{"compound": "Ni₁₃Au₃", "space_group": "#38", "method": "r2SCAN", "total DOS at the Fermi energy calculated with SOC [per eV per atom]": 1.16}
{"compound": "ThPb₃", "space_group": "#221", "method": "r2SCAN", "ε2 at 3 eV excluding the intraband (Drude) term": 13, "ε2 at 5 eV excluding the intraband (Drude) term": 9.5}
{"compound": "La₂Cu", "space_group": "#63", "method": "r2SCAN", "σ_abs/V for a small spherical nanoparticle in water at λ = 400–700 nm [μm²/μm³]": 20, "σ_abs/V for a small spherical nanoparticle in water at λ = 700–1350 nm [μm²/μm³]": 4.3}
{"compound": "AgVO₃", "space_group": "#63", "method": "r2SCAN", "shortest V–O distance [Å]": 1.62, "shortest Ag–O distance [Å]": 2.18}
{"compound": "Rh₄ZnAl₃", "space_group": "#47", "method": "r2SCAN", "4d orbital population per Rh atom (occupied states)": 8.6, "occupied Rh 4d band center relative to the Fermi level [eV]": -2.96, "3d orbital population per Zn atom (occupied states)": 10, "occupied Zn 3d band center relative to the Fermi level [eV]": -7.20, "3p orbital population per Al atom (occupied states)": 2.1, "occupied Al 3p band center relative to the Fermi level [eV]": -4.39}
{"compound": "CaLaPtAg", "space_group": "#38", "method": "r2SCAN", "shortest Pt–Ag distance [Å]": 2.93, "shortest La–Pt distance [Å]": 3.03, "shortest Ca–Ag distance [Å]": 3.08}
{"compound": "C11H8Fe2O7Te2", "space_group": "P-1", "method": "r2SCAN+rVV10", "volume per atom [Å^3/atom]": 13}
{"compound": "Ag₄Zn₅Sn", "space_group": "#71", "method": "r2SCAN", "CIELAB lightness L*": 87, "CIE a*": 3, "CIE 1976 b* coordinate": 10, "chroma (C*ab)": 10}
{"compound": "Sc₅Pd₆Al", "space_group": "#71", "method": "r2SCAN", "3d orbital population per Sc atom (occupied states)": 1.7, "occupied Sc 3d band center relative to the Fermi level [eV]": -2.55, "4d orbital population per Pd atom (occupied states)": 9.3, "occupied Pd 4d band center relative to the Fermi level [eV]": -3.74, "3p orbital population per Al atom (occupied states)": 2.5, "occupied Al 3p band center relative to the Fermi level [eV]": -3.16}
{"compound": "YHfGa₆", "space_group": "#123", "method": "r2SCAN", "mean atoms-in-molecules (AIM) charge on Y [e]": 1.47, "mean atoms-in-molecules (AIM) charge on Hf [e]": 1.30, "mean atoms-in-molecules (AIM) charge on Ga [e]": -0.46}
{"compound": "Ag₃FeCl₂F₆", "space_group": "#12", "method": "r2SCAN+U", "volume per atom [Å^3/atom]": 16}
{"compound": "RbAgPuCl5", "space_group": "C2/c", "method": "r2SCAN+U", "shortest Ag–Cl distance [Å]": 2.57, "shortest Pu–Cl distance [Å]": 2.72, "shortest Rb–Cl distance [Å]": 3.29}